Simulation summary

compound  space group  case  method  remark  net spin moment of the cell [μB]
Fe6Ga2B  P31m  neutral Ga vacancy, 27-atom cell  DFT-PBEsol  doubtful  38.67